- TlAlSe2 (space group I4/mcm): HSEsol volume 25.3 Å³ per atom
- Cd$_{2}$RbSb$_{3}$Zn$_{2}$ (space group R$\bar{3}$m): r²SCAN+rVV10 volume 29.7 Å³ per atom
- SrMg2As2 (space group P-3m1): DFT (PBE) volume 25.4 Å³ per atom
- Al$_{3}$ScY (space group Pmmn): r2SCAN meta-GGA volume 21.7 Å³ per atom
- Ba$_{3}$Mn$_{4}$Ni$_{2}$P$_{6}$ (space group I4/mmm): r2SCAN meta-GGA volume 20.3 Å³ per atom
- Pt$_{3}$Si$_{2}$Sr (space group P6/mmm): r2SCAN meta-GGA volume 17.6 Å³ per atom
- KFeBr4 (space group Pnma): r²SCAN+rVV10 volume 33.6 Å³ per atom
- FeH$_{4}$NS$_{2}$ (space group C2/c): r2SCAN meta-GGA volume 13.2 Å³ per atom